Ta5W2VC8 (Cm), neutral C vacancy (next to 3 Ta and 3 W), 48-atom cell / DFT (PBEsol) / density of states within about 0.4 eV of the Fermi energy 0.382 states/eV per atom
Zr6AuGa intermetallic (Pm-3) / r²SCAN+SOC / density of states within about 0.4 eV of the Fermi energy 0.854 states/eV per atom
Y5Pt2Ag intermetallic (Fmmm), Ir substitutional on Pt, substituted fraction x = 1/8 / DFT (PBEsol) / density of states within about 0.4 eV of the Fermi energy 1.010 states/eV per atom
CaAu6Zn6 (P6/mmm), neutral Zn-on-Au antisite (15-fold site), 39-atom cell / DFT (PBEsol) / density of states within about 0.4 eV of the Fermi energy 0.316 states/eV per atom
TiMo3S5Se3 (Cm), In substitutional on Mo (site 3 of 3), substituted fraction x = 1/6 / r²SCAN+D3(BJ) / density of states within about 0.4 eV of the Fermi energy 0.305 states/eV per atom
ZrNb3N4 (P-6m2) / DFT-LDA / density of states within about 0.4 eV of the Fermi energy 0.271 states/eV per atom
calcium platinum boride (CaPt3B) (P-31m), neutral Ca self-interstitial, calculated in a cell of 30 atoms / r2SCAN meta-GGA / density of states within about 0.4 eV of the Fermi energy 0.314 states/eV per atom
VMo2NbS8 (Cm), neutral S-on-Mo antisite (site 1 of 2), 24-atom cell / rVV10 / density of states within about 0.4 eV of the Fermi energy 0.495 states/eV per atom
ordered Hf0.25Zr0.75P (Pm-3m), Sb substitutional on P (next to 2 Hf and 4 Zr), substituted fraction x = 1/16 / r2SCAN meta-GGA / density of states within about 0.4 eV of the Fermi energy 0.438 states/eV per atom
ScPtZn intermetallic (Cmcm), neutral Pt self-interstitial, calculated in a cell of 36 atoms / HSE06 hybrid DFT / density of states within about 0.4 eV of the Fermi energy 0.366 states/eV per atom
Ba2PtPdGa6 intermetallic (R-3m), Al substitutional on Ga, substituted fraction x = 1/18 / DFT (PBEsol) / density of states within about 0.4 eV of the Fermi energy 0.293 states/eV per atom
LaRhSi3 (I4mm), neutral Rh vacancy, 25-atom cell / r2SCAN meta-GGA / density of states within about 0.4 eV of the Fermi energy 0.335 states/eV per atom
Sc7P3 (P63mc) / DFT (PBEsol) / density of states within about 0.4 eV of the Fermi energy 0.996 states/eV per atom
Rh2NiInC (P4/mmm), neutral Ni vacancy, 30-atom cell / r²SCAN+rVV10 / density of states within about 0.4 eV of the Fermi energy 0.467 states/eV per atom
Mg2RuCoSb2 (C2/c), neutral Mg-on-Co antisite, 24-atom cell / HSE06 hybrid DFT / density of states within about 0.4 eV of the Fermi energy 0.270 states/eV per atom / spin polarisation of the electronic states near the Fermi level 24.53 %
Y12Ni6Sn intermetallic (Im-3), neutral Sn-on-Ni antisite, calculated in a cell of 38 atoms / vdW-DF2 / density of states within about 0.4 eV of the Fermi energy 0.820 states/eV per atom